Calculated properties

RPBE//r2SCAN+rVV10 gives the reaction S(g) → S(surface) on rearranged form of bare C54-TiSi2(001), after adsorbing 5.1 S per nm² (1.57 nm² cell) (remark: not checked against measurements; a rebuilt layer, which a real surface needn't reach) an average ΔE of reaction over the coverage range from zero to the present coverage of -4.61 eV. RPBE//r2SCAN+rVV10 gives the reaction O(surface) + F2(g) → 2 F(surface) + 1/2 O2(g) on (0001) face of hexagonal La$_{2}$O$_{3}$, initially bare, after each of 1.7 O per nm² is replaced by 2 F (1.20 nm² slab cell) (remark: not checked against measurements) an average ΔE of reaction over the coverage range from zero to the present coverage of -5.16 eV. HSE06//r2SCAN+rVV10 predicts that the reaction 1/2 Cl2(g) → Cl(surface) on (100) surface of Si$_{0.5}$Ge$_{0.5}$, reconstructed p(2×2) with buckled dimers and initially bare, after adsorbing 6.5 Cl per square nanometre (1.23 nm² slab cell) (remark: r2SCAN+rVV10 missed its lab check on metals; one random arrangement of the alloy) has an average ΔE of reaction over the coverage range from zero to the present coverage of -2.34 eV and an average reaction energy from 4.9 per nm² to this coverage of -2.27 eV. r2SCAN+rVV10 predicts that the reaction O(surface) + 2 HBr(g) → 2 Br(surface) + H2O(g) on initially bare rutile GeO2(110), after replacing 5.6 O per nm² by 2 Br each (1.07 nm² cell) (remark: not checked against measurements; a rebuilt layer, which a real surface needn't reach; sensitive to the slab's thickness) has an average ΔE of reaction over the coverage range from zero to the present coverage of -0.79 eV and an average reaction energy from 3.7 per nm² to this coverage of -1.04 eV. rev-vdW-DF2//r2SCAN+rVV10 predicts that the reaction HBr(g) → HBr(surface, split or whole) on initially bare rutile SnO2(110), after adsorbing 3.1 HBr per nm² (1.29 nm² cell) (remark: not checked against measurements; sensitive to the slab's thickness) has an average ΔE of reaction over the coverage range from zero to the present coverage of -2.12 eV and an average reaction energy from 2.3 per nm² to this coverage of -1.77 eV. HSE06//r2SCAN+rVV10 predicts that the reaction 1/2 O2(g) → O(surface) on Ge(111):H (1 ML H on the top Ge atoms) after adsorption of 21.7 O per nm² (1.25 nm² slab cell) (remark: r2SCAN+rVV10 missed its lab check on metals; a rebuilt layer, which a real surface needn't reach) has an average ΔE of reaction over the coverage range from zero to the present coverage of -2.49 eV and an average reaction energy from 14.4 per nm² to this coverage of -2.64 eV. RPBE//r2SCAN+rVV10 predicts that the reaction S(g) → S(surface) on silicon (100) surface, initially bare with p(2×2) buckled dimers, with 0.8 × 10¹⁴ S atoms/cm² adsorbed (1.18 nm² slab cell) (remark: r2SCAN+rVV10 missed its lab check on metals) has an average ΔE of reaction over the coverage range from zero to the present coverage of -4.39 eV. RPBE//r2SCAN+rVV10 gives the reaction HCl(g) → HCl(surface, split or whole) on free-OH-terminated a-SiO$_{2}$ with 4.1 HCl/nm² adsorbed (rearranged structure) (1.45 nm² slab cell) (remark: not checked against measurements; a rebuilt layer, which a real surface needn't reach; its edge-sharing tetrahedra may be unusually reactive; one patch of a glass that a learned potential made) an average ΔE of reaction over the coverage range from zero to the present coverage of -0.61 eV and an average reaction energy from 2.8 per nm² to this coverage of -0.06 eV.